DFT results

1. Mg5Sc3 [Cmmm], neutral Sc vacancy (14-fold site), Mg-rich environment, 32 atoms per supercell: DFT-LDA (remark: doubtful: it includes the strain energy of another functional's geometry) formation energy 1.12 eV
2. HfZrTaS6 [P312], neutral interstitial Ta, 27 atoms per supercell, pure elements as reference: SevenNet-0 (machine-learned potential) (remark: doubtful: it includes the strain energy of another functional's geometry) formation energy -0.75 eV
3. Sc6ZrSe8 [I4/mmm], neutral Se vacancy (6-fold site), 30 atoms per supercell, pure elements as reference: DFT (PBEsol) (remark: doubtful) formation energy 3.64 eV
4. ordered TiCl1.5Br1.5 [P-62m], neutral Br vacancy, 24 atoms per supercell, pure elements as reference: r2SCAN+rVV10 (remark: doubtful: it includes the strain energy of another functional's geometry) formation energy 3.30 eV
5. Mg4Ni5Sn6 [Cm], neutral Mg vacancy (site 4 of 4), 45 atoms per supercell, pure elements as reference: r2SCAN meta-GGA formation energy 2.11 eV
6. In4PAs2Sb [P-42m], neutral As-on-Sb antisite defect, 32 atoms per supercell, pure elements as reference: r2SCAN meta-GGA formation energy -0.49 eV
7. Ti5Ru4Al [P4/mmm], neutral Al vacancy, 40-atom cell, from the pure elements: DFT (PBEsol) (remark: doubtful) formation energy 1.89 eV
8. HfAgZn [P-62m], neutral Ag-on-Hf antisite, 27-atom cell, from the pure elements: optB88-vdW (remark: doubtful: it includes the strain energy of another functional's geometry) formation energy 0.74 eV
9. Ag4GaSn [C2/m], neutral Ag interstitial, 24-atom cell, from the pure elements: r2SCAN meta-GGA formation energy 0.79 eV
10. Cd5HgSeTe5 [P3m1], neutral interstitial Te, 36 atoms per supercell, pure elements as reference: HSE06 hybrid DFT (remark: doubtful: it includes the strain energy of another functional's geometry) formation energy 1.29 eV
11. ordered In0.8Al0.2N [Cm], neutral N vacancy (site 1 of 5), 30 atoms per supercell, pure elements as reference: r2SCAN meta-GGA formation energy 2.42 eV
12. IrIn5 [Pmma], neutral In vacancy (site 3 of 4), In-rich environment, 24 atoms per supercell: HSE06 hybrid DFT (remark: doubtful: it includes the strain energy of another functional's geometry) formation energy 0.91 eV
13. Sr5Au2Sn5 [C2/m], neutral Sr-on-Sn antisite (8-fold site), 36-atom cell, from the pure elements: DFT-LDA (remark: doubtful: it includes the strain energy of another functional's geometry) formation energy 0.76 eV
14. CrNbCN [R3m], neutral Nb-on-Cr antisite defect, 28 atoms per supercell, pure elements as reference: HSE06 hybrid DFT (remark: doubtful: it includes the strain energy of another functional's geometry) formation energy -0.41 eV
15. Ti5N2 [P-1], neutral Ti vacancy (site 2 of 3), N-rich environment, 28 atoms per supercell: MS-PBEl (remark: doubtful: it includes the strain energy of another functional's geometry) formation energy 1.89 eV
16. Ta2FeIr2NiZn2 [P-4m2], neutral Zn-on-Ta antisite defect, 32 atoms per supercell, pure elements as reference: BEEF-vdW (remark: doubtful: it includes the strain energy of another functional's geometry) formation energy 0.79 eV